Calculated properties

## Hf2TeSeH2I2 (Pm)
LDA results
remark: doubtful: it includes the strain energy of another functional's geometry
formation energy referenced to the R3m phases of HfTeHI and HfSeHI: 2.943 meV/atom